{"compound": "isolated Mo adatom on a pseudomorphic Nb monolayer on Ta(110)", "method": "r2SCAN+rVV10", "remark": "the added element's arrangement is assumed", "nearest-neighbour distance to Nb at the preferred adsorption site [Å]": 2.40, "zad − z_top(clean) at the lowest-energy site [Å]": 1.63, "Bader charge in the ground-state adsorption site [e]": -0.51, "absolute Hirshfeld spin moment of the adatom at its most stable site [Bohr magnetons]": 0.00}